{"compound": "complex of one oxygen vacancy and 2 hydrogen atoms near the a-HfO2/a-Al2O3 interface", "system": "d_int = 0.1 Å (in a-Al2O3, from interface #1)", "method": "hybrid DFT (HSE06)", "remark": "one site in one model; includes a wider rearrangement of the stack; not checked against measurements", "energy required to remove 2 H as free atoms, with the charge staying at +1 [eV]": 4.07, "energy required to remove 2 H as free atoms, with the charge staying at 0 [eV]": 5.87, "−ΔE for the capture of 2 free H atoms, EF at the CBM of a-HfO2 [eV]": 5.87}